{"formula": "a-HfO₂ with a surface OH coverage of 6.7 per nm²", "case": "reaction O-H* + HfCp(NMe2)3 → O-Hf(C5H5)(NMe2)2* + HNMe2 (HfCp(NMe2)3 = (cyclopentadienyl)tris(dimethylamido)hafnium) at a full inhibitor layer of trimethoxy(phenyl)silane (bound by SiPh(OMe)3 + H* → SiC8H11O2* + CH4O; 2.5 per nm²), 1.19 nm² cell, gas at 10 Pa", "xc": "transition-state theory on HSE06-D3(BJ)//r2SCAN+rVV10", "remark": "not checked against measurements; a structure isn't fully relaxed; from a constrained structure, not a true saddle; one patch of a glass that a learned potential made; with estimated vibrations", "log10 of the rate constant of the reaction from the adsorbed state in s⁻¹ (250 °C)": -50.2}